Simulation summary

With HSE, we obtain for Al on Si's site near the interface of SiO2 on the polar faces of 4H-SiC (5.9 Å into the 4H-SiC from interface 1, the Si face, (0001), of 4H-SiC against SiO2, at a site bonded to 4 C) (remark: one site in one model; this method missed its lab check) an isotropic C-13 hyperfine coupling of the atom with the largest spin density, charge state 0 of 36.6 MHz.